According to r²SCAN+rVV10, the reaction O-H* + Ru(dmpd)2 → O-Ru(dmpd)* + Hdmpd (Ru(dmpd)2 = bis(2,4-dimethylpentadienyl)ruthenium) at a full inhibitor layer of acetic acid (bound by AcOH + OH* → C2H3O2* + H2O; 3.4 per nm²), less one molecule per cell, on a-SiO2 (4.1 OH/nm²) (in-plane cell area 1.45 nm²) (remark: a spectator ligand has slipped on or left its metal; an unconfirmed saddle; one patch of a glass that a learned potential made; the slab has a lower form) has a reacting H-C distance at the transition state of 1.41 Å, a reacting Ru-O distance at the transition state of 2.30 Å, a reacting O-H distance at the transition state of 1.31 Å, a reacting Ru-C distance at the transition state (shortest of 5) of 2.09 Å and a reacting Ru-C distance at the transition state (longest of 5) of 2.33 Å.
According to r²SCAN+rVV10, the reaction O-H* + HfCp2Me2 → O-Hf(C5H5)2Me* + CH4 (HfCp2Me2 = bis(cyclopentadienyl)dimethylhafnium) at a full inhibitor layer of (dimethylamino)trimethylsilane (bound by SiMe3(NMe2) + H* → SiC3H9* + C2H7N; 2.5 per nm²) on a-HfO2 (6.7 OH/nm²) (in-plane cell area 1.19 nm²) (remark: one patch of a glass that a learned potential made) has a reacting H-C distance at the transition state of 1.43 Å, a reacting Hf-O distance at the transition state of 2.20 Å, a reacting O-H distance at the transition state of 1.18 Å and a reacting Hf-C distance at the transition state of 2.56 Å.
According to r²SCAN+rVV10, the reaction N-H* + Ru(EtCp)2 → N-Ru(EtCp)* + EtCpH (Ru(EtCp)2 = bis(ethylcyclopentadienyl)ruthenium) at a full inhibitor layer of CF3COOH (bound by CF3COOH + NH2* → C2O2F3* + NH3; 3.4 per nm²) on amorphous Si3N4 with 4.3 NH2 and 4.3 NH per nm² (1.16 nm² cell) (remark: one patch of a glass that a learned potential made; the slab has a lower form) has a reacting H-C distance at the transition state of 1.43 Å, a reacting Ru-N distance at the transition state of 2.30 Å, a reacting N-H distance at the transition state of 1.29 Å, a reacting Ru-C distance at the transition state (shortest of 5) of 2.38 Å and a reacting Ru-C distance at the transition state (longest of 5) of 3.69 Å.
According to r²SCAN+rVV10, the reaction O-H* + MoCp2H2 → O-MoH2(C5H5)* + CpH (MoCp2H2 = bis(cyclopentadienyl)dihydridomolybdenum) at a full inhibitor layer of acetic acid (bound by AcOH + OH* → C2H3O2* + H2O; 5.4 per nm²) on a-Al2O3 (7.2 OH/nm²) (in-plane cell area 1.11 nm²) (remark: one patch of a glass that a learned potential made; the reference layer relaxed to a lower form; the slab has a lower form) has a reacting H-C distance at the transition state of 1.45 Å, a reacting Mo-O distance at the transition state of 2.09 Å, a reacting O-H distance at the transition state of 1.24 Å, a reacting Mo-C distance at the transition state (shortest of 5) of 3.05 Å and a reacting Mo-C distance at the transition state (longest of 5) of 4.75 Å.